amino-functionalized (001) facet of monoclinic-phase HfO₂, carrying 3.8 NH₂ bridges and 3.8 OH bridges per nm², surface Hf atom (bonded to 5 O and N, and to N of the adsorbate; 1.2 Å below the adsorbate-free surface's top heavy atom) beside intact adsorbed aniline, surface coverage 0.95 nm⁻² | HSE06 ΔSCF on r2SCAN+rVV10 geometries (remark: its lab check passed, but had no case like this; the surface is metastable, as it has a lower form; less sure for a transition metal in a compound) | ΔEB(Hf 4f7/2) relative to the substrate line: -0.22 eV